DFT results

At the GGA-PBEsol level, the hafnium-vacancy pair (Hf_Ga–V_Ga) in monoclinic Ga2O3 (in the lowest-lying minimum on its diffusion path) (remark: depends on the cell's size; not checked against measurements) shows a lowest principal value of the elastic dipole tensor for q = -2, EF = E_VBM (positive = expansive) of 1.2 eV, a second-largest principal value of the elastic dipole tensor Pij at q = -2 with the Fermi level at the valence band edge (positive sign for expansion) of 8.0 eV and a largest principal elastic dipole component, q = -2, Fermi level referenced to and set at the VBM (positive sign for lattice dilation) of 16.5 eV. At the DD-r²SCAN level, interstitial hydrogen (H_i) in alpha-quartz O2Si (most favourable atomic arrangement for each defect charge) (remark: not checked against measurements) shows a lowest principal value of the elastic dipole tensor for q = +1, EF = E_VBM (positive = expansive) of -1.6 eV, a second-largest principal value of the elastic dipole tensor Pij at q = +1 with the Fermi level at the valence band edge (positive sign for expansion) of 0.1 eV and a largest principal elastic dipole component, q = +1, Fermi level referenced to and set at the VBM (positive sign for lattice dilation) of 0.6 eV. According to HSE, Sn on Al's site in alpha-Al2O3 [R-3c] (in its lowest form at each charge) (remark: not checked against measurements) has a lowest principal value of the elastic dipole tensor for q = +1, EF = E_VBM (positive = expansive) of 12.4 eV, a second-largest principal value of the elastic dipole tensor Pij at q = +1 with the Fermi level at the valence band edge (positive sign for expansion) of 12.4 eV and a largest principal elastic dipole component, q = +1, Fermi level referenced to and set at the VBM (positive sign for lattice dilation) of 18.3 eV. At the HSE level, the sulfur-vacancy pair (S_O–V_O) in baddeleyite-type HfO2 (in the lowest-lying minimum on its diffusion path) (remark: a rival form or path lies close; not checked against measurements) shows a lowest principal elastic dipole moment at charge 0 (positive sign: defect expands the lattice) of -5.1 eV, a P2 (q = 0), elastic dipole tensor eigenvalue with P1 ≤ P2 ≤ P3 (positive for expansion) of 3.9 eV and a largest principal value of the elastic dipole tensor in charge state 0 (positive for lattice expansion) of 20.7 eV. According to r²SCAN, a carbon-vacancy complex (C_Si–V_Si) in Si-I (in the lowest-lying minimum on its diffusion path) (remark: a rival form or path lies close; this method missed its lab check) has a lowest principal elastic dipole moment at charge 0 (positive sign: defect expands the lattice) of -30.9 eV, a P2 (q = 0), elastic dipole tensor eigenvalue with P1 ≤ P2 ≤ P3 (positive for expansion) of -16.2 eV and a largest principal value of the elastic dipole tensor in charge state 0 (positive for lattice expansion) of -4.6 eV. At the DD-r²SCAN level, F on O's site next to a vacancy of O in monoclinic ZrO2 [P21/c] (in its lowest form at each charge) (remark: not checked against measurements) shows a lowest principal value of the elastic dipole tensor for q = +1, EF = E_VBM (positive = expansive) of -4.6 eV, a second-largest principal value of the elastic dipole tensor Pij at q = +1 with the Fermi level at the valence band edge (positive sign for expansion) of 0.1 eV and a largest principal elastic dipole component, q = +1, Fermi level referenced to and set at the VBM (positive sign for lattice dilation) of 2.4 eV. According to HSE, the boron-hydrogen pair (B_Si–H_i) in HfO4Si [I4_1/amd] (most favourable atomic arrangement for each defect charge) (remark: the pair may not be bound; not checked against measurements) has a lowest principal value of the elastic dipole tensor for q = -2, EF = E_VBM (positive = expansive) of 0.6 eV, a second-largest principal value of the elastic dipole tensor Pij at q = -2 with the Fermi level at the valence band edge (positive sign for expansion) of 3.5 eV and a largest principal elastic dipole component, q = -2, Fermi level referenced to and set at the VBM (positive sign for lattice dilation) of 12.7 eV. According to DD-r²SCAN, Al on Si's site next to interstitial H in 4H-SiC [P63mc] (in its lowest form at each charge) (remark: not checked against measurements) has a lowest principal elastic dipole moment at charge 0 (positive sign: defect expands the lattice) of 6.1 eV, a P2 (q = 0), elastic dipole tensor eigenvalue with P1 ≤ P2 ≤ P3 (positive for expansion) of 9.7 eV and a largest principal value of the elastic dipole tensor in charge state 0 (positive for lattice expansion) of 12.6 eV. At the DD-r²SCAN level, Mg on Hf's site in HfZrO4 [Pc] (an ordered alloy, in its lowest form at each charge) (remark: not checked against measurements) shows a lowest principal value of the elastic dipole tensor for q = -2, EF = E_VBM (positive = expansive) of -1.0 eV, a second-largest principal value of the elastic dipole tensor Pij at q = -2 with the Fermi level at the valence band edge (positive sign for expansion) of 5.0 eV and a largest principal elastic dipole component, q = -2, Fermi level referenced to and set at the VBM (positive sign for lattice dilation) of 6.6 eV. According to GGA-PBEsol, a scandium dopant on a titanium site (Sc_Ti) in C54 Si2Ti [Fddd] (remark: not checked against measurements) has a minimum principal component of the elastic dipole tensor (positive = expansive) of 4.9 eV, a median of the three elastic dipole tensor eigenvalues (positive when the crystal tends to expand) of 5.7 eV and a largest principal value of the elastic dipole tensor (positive for lattice expansion) of 7.7 eV. According to HSE, a chromium dopant on a gallium site (Cr_Ga) in GaInO4Zn [P2/m] (cation-ordered cell, minimum-energy defect configuration for every charge state) (remark: the supercell may bias an open shell's anisotropy; not checked against measurements) has a lowest principal value of the elastic dipole tensor for q = +1, EF = E_VBM (positive = expansive) of -2.2 eV, a second-largest principal value of the elastic dipole tensor Pij at q = +1 with the Fermi level at the valence band edge (positive sign for expansion) of -0.4 eV and a largest principal elastic dipole component, q = +1, Fermi level referenced to and set at the VBM (positive sign for lattice dilation) of 2.7 eV. At the DD-r²SCAN level, a sulfur dopant on a nitrogen site (S_N) in 2H-AlN (most favourable atomic arrangement for each defect charge) (remark: not checked against measurements) shows a lowest principal value of the elastic dipole tensor for q = +1, EF = E_VBM (positive = expansive) of 13.7 eV, a second-largest principal value of the elastic dipole tensor Pij at q = +1 with the Fermi level at the valence band edge (positive sign for expansion) of 13.7 eV and a largest principal elastic dipole component, q = +1, Fermi level referenced to and set at the VBM (positive sign for lattice dilation) of 21.7 eV. At the HSE level, Co on La's site in hexagonal La2O3 [P-3m1] (in its lowest form at each charge) (remark: the supercell may bias an open shell's anisotropy; not checked against measurements) shows a lowest principal value of the elastic dipole tensor for q = -2, EF = E_VBM (positive = expansive) of 2.3 eV, a second-largest principal value of the elastic dipole tensor Pij at q = -2 with the Fermi level at the valence band edge (positive sign for expansion) of 6.9 eV and a largest principal elastic dipole component, q = -2, Fermi level referenced to and set at the VBM (positive sign for lattice dilation) of 7.7 eV. At the HSE level, the fluorine-vacancy pair (F_O–V_Y) in cubic O3Y2 (most favourable atomic arrangement for each defect charge) (remark: not checked against measurements) shows a lowest principal value of the elastic dipole tensor for q = -2, EF = E_VBM (positive = expansive) of 5.9 eV, a second-largest principal value of the elastic dipole tensor Pij at q = -2 with the Fermi level at the valence band edge (positive sign for expansion) of 8.1 eV and a largest principal elastic dipole component, q = -2, Fermi level referenced to and set at the VBM (positive sign for lattice dilation) of 16.7 eV. According to GGA-PBEsol, a germanium dopant on an aluminum site (Ge_Al) in L12 Al3Sc [Pm-3m] (remark: not checked against measurements) has a minimum principal component of the elastic dipole tensor (positive = expansive) of -1.0 eV, a median of the three elastic dipole tensor eigenvalues (positive when the crystal tends to expand) of -1.0 eV and a largest principal value of the elastic dipole tensor (positive for lattice expansion) of 0.5 eV. According to GGA-PBEsol, a rhenium-vacancy complex (Re_Mo–V_Mo) in bcc Mo (in the lowest-lying minimum on its diffusion path) (remark: a rival form or path lies close; this method missed its lab check) has a minimum principal component of the elastic dipole tensor (positive = expansive) of -11.8 eV, a median of the three elastic dipole tensor eigenvalues (positive when the crystal tends to expand) of -11.8 eV and a largest principal value of the elastic dipole tensor (positive for lattice expansion) of -10.9 eV. According to r²SCAN, a germanium dopant on a phosphorus site (Ge_P) in zinc blende GaP (most favourable atomic arrangement for each defect charge) (remark: not checked against measurements) has a lowest principal elastic dipole moment at charge 0 (positive sign: defect expands the lattice) of -1.0 eV, a P2 (q = 0), elastic dipole tensor eigenvalue with P1 ≤ P2 ≤ P3 (positive for expansion) of 5.3 eV and a largest principal value of the elastic dipole tensor in charge state 0 (positive for lattice expansion) of 5.3 eV. According to HSE, the carbon-hydrogen pair (C_As–H_i) in cubic AsB (most favourable atomic arrangement for each defect charge) (remark: not checked against measurements) has a lowest principal value of the elastic dipole tensor for q = -1, EF = E_VBM (positive = expansive) of -13.9 eV, a second-largest principal value of the elastic dipole tensor Pij at q = -1 with the Fermi level at the valence band edge (positive sign for expansion) of -13.9 eV and a largest principal elastic dipole component, q = -1, Fermi level referenced to and set at the VBM (positive sign for lattice dilation) of 8.3 eV. At the DD-r²SCAN level, a native silicon interstitial (Si_i) in zinc blende GeSi (alloy with ordered site occupancies, energetically preferred defect structure taken separately for each charge) (remark: not checked against measurements) shows a lowest principal elastic dipole moment at charge 0 (positive sign: defect expands the lattice) of 3.5 eV, a P2 (q = 0), elastic dipole tensor eigenvalue with P1 ≤ P2 ≤ P3 (positive for expansion) of 6.5 eV and a largest principal value of the elastic dipole tensor in charge state 0 (positive for lattice expansion) of 14.7 eV. At the r²SCAN level, a niobium dopant on a cobalt site (Nb_Co) in B20 CoSi (remark: not checked against measurements) shows a minimum principal component of the elastic dipole tensor (positive = expansive) of 20.6 eV, a median of the three elastic dipole tensor eigenvalues (positive when the crystal tends to expand) of 20.6 eV and a largest principal value of the elastic dipole tensor (positive for lattice expansion) of 26.6 eV. According to GGA-PBEsol, a vanadium dopant on a molybdenum site in C11b MoSi2 (remark: not checked against measurements) has a minimum principal component of the elastic dipole tensor (positive = expansive) of -4.3 eV, a median of the three elastic dipole tensor eigenvalues (positive when the crystal tends to expand) of -4.3 eV and a largest principal value of the elastic dipole tensor (positive for lattice expansion) of -1.0 eV. According to r²SCAN, the fluorine-vacancy pair (F_O–V_O) in argutite (GeO2) (in the lowest-lying minimum on its diffusion path) (remark: a rival form or path lies close; not checked against measurements) has a lowest principal value of the elastic dipole tensor for q = +1, EF = E_VBM (positive = expansive) of -8.2 eV, a second-largest principal value of the elastic dipole tensor Pij at q = +1 with the Fermi level at the valence band edge (positive sign for expansion) of -0.7 eV and a largest principal elastic dipole component, q = +1, Fermi level referenced to and set at the VBM (positive sign for lattice dilation) of 4.6 eV. At the r²SCAN level, interstitial C in diamond-cubic Ge [Fd-3m] (in its lowest form at each charge) shows a lowest principal value of the elastic dipole tensor for q = +1, EF = E_VBM (positive = expansive) of -2.1 eV, a second-largest principal value of the elastic dipole tensor Pij at q = +1 with the Fermi level at the valence band edge (positive sign for expansion) of 7.5 eV and a largest principal elastic dipole component, q = +1, Fermi level referenced to and set at the VBM (positive sign for lattice dilation) of 14.7 eV. At the GGA-PBEsol level, a nitrogen dopant on a silicon site (N_Si) in MnP-type NiSi (remark: not checked against measurements) shows a minimum principal component of the elastic dipole tensor (positive = expansive) of -8.4 eV, a median of the three elastic dipole tensor eigenvalues (positive when the crystal tends to expand) of -7.3 eV and a largest principal value of the elastic dipole tensor (positive for lattice expansion) of -1.5 eV. According to DD-r²SCAN, a boron dopant on a silicon site (B_Si) in N2OSi2 [Cmc2_1] (most favourable atomic arrangement for each defect charge) (remark: the supercell may bias an open shell's anisotropy; not checked against measurements) has a lowest principal value of the elastic dipole tensor for q = +1, EF = E_VBM (positive = expansive) of -14.6 eV, a second-largest principal value of the elastic dipole tensor Pij at q = +1 with the Fermi level at the valence band edge (positive sign for expansion) of -8.0 eV and a largest principal elastic dipole component, q = +1, Fermi level referenced to and set at the VBM (positive sign for lattice dilation) of -6.9 eV. According to GGA-PBEsol, a niobium dopant on a cobalt site (Nb_Co) in fluorite-type CoSi2 [Fm-3m] (remark: not checked against measurements) has a minimum principal component of the elastic dipole tensor (positive = expansive) of 3.3 eV, a median of the three elastic dipole tensor eigenvalues (positive when the crystal tends to expand) of 20.8 eV and a largest principal value of the elastic dipole tensor (positive for lattice expansion) of 20.8 eV. According to HSE, In on C's site in C [Fd-3m] (in its lowest form at each charge) has a lowest principal value of the elastic dipole tensor for q = +1, EF = E_VBM (positive = expansive) of 42.1 eV, a second-largest principal value of the elastic dipole tensor Pij at q = +1 with the Fermi level at the valence band edge (positive sign for expansion) of 42.1 eV and a largest principal elastic dipole component, q = +1, Fermi level referenced to and set at the VBM (positive sign for lattice dilation) of 54.1 eV. According to HSE, a cadmium dopant on a silicon site (Cd_Si) in β-N4Si3 (most favourable atomic arrangement for each defect charge) (remark: not checked against measurements) has a lowest principal value of the elastic dipole tensor for q = -2, EF = E_VBM (positive = expansive) of 19.7 eV, a second-largest principal value of the elastic dipole tensor Pij at q = -2 with the Fermi level at the valence band edge (positive sign for expansion) of 28.5 eV and a largest principal elastic dipole component, q = -2, Fermi level referenced to and set at the VBM (positive sign for lattice dilation) of 29.3 eV. At the DD-r²SCAN level, the hydrogen-hydrogen pair (H_i–H_i) in zinc blende AlAs (most favourable atomic arrangement for each defect charge) (remark: not checked against measurements) shows a lowest principal elastic dipole moment at charge 0 (positive sign: defect expands the lattice) of 1.8 eV, a P2 (q = 0), elastic dipole tensor eigenvalue with P1 ≤ P2 ≤ P3 (positive for expansion) of 2.7 eV and a largest principal value of the elastic dipole tensor in charge state 0 (positive for lattice expansion) of 2.7 eV. According to r²SCAN, interstitial boron (B_i) in Ta [Im-3m] (in the lowest-lying minimum on its diffusion path) (remark: the same calculation in PBEsol missed its lab check) has a minimum principal component of the elastic dipole tensor (positive = expansive) of 9.4 eV, a median of the three elastic dipole tensor eigenvalues (positive when the crystal tends to expand) of 9.4 eV and a largest principal value of the elastic dipole tensor (positive for lattice expansion) of 19.0 eV. According to r²SCAN, the boron-fluorine pair (B_Mg–F_O) in periclase (MgO) (most favourable atomic arrangement for each defect charge) (remark: the supercell may bias an open shell's anisotropy; not checked against measurements) has a lowest principal value of the elastic dipole tensor for q = +1, EF = E_VBM (positive = expansive) of -0.7 eV, a second-largest principal value of the elastic dipole tensor Pij at q = +1 with the Fermi level at the valence band edge (positive sign for expansion) of 0.9 eV and a largest principal elastic dipole component, q = +1, Fermi level referenced to and set at the VBM (positive sign for lattice dilation) of 9.0 eV. At the RPBE level, a chromium-vacancy complex (Cr_Ir–V_Ir) in fcc Ir [Fm-3m] (in the lowest-lying minimum on its diffusion path) (remark: a rival form or path lies close; the same calculation in PBEsol missed its lab check) shows a minimum principal component of the elastic dipole tensor (positive = expansive) of -16.2 eV, a median of the three elastic dipole tensor eigenvalues (positive when the crystal tends to expand) of -16.2 eV and a largest principal value of the elastic dipole tensor (positive for lattice expansion) of -15.6 eV.